DFT results

compound  symmetry  method  incompressibility [GPa]
BaCa2Sb2  P-3m1  DFT-PBE  29